Calculated properties

1. Ti3Pd2PtIn3 (P-62m, no. 189): AM05 (remark: doubtful: it includes the strain energy of another functional's geometry) mixing enthalpy with respect to P-62m TiPdIn and P-62m TiPtIn 31.36 meV/atom
2. Ti3PdPt2In3 (P-6, no. 174): BEEF-vdW (remark: doubtful: the cell and its end members may not have kept one structure) mixing enthalpy with respect to P-62m TiPdIn and P-62m TiPtIn 9.940 meV/atom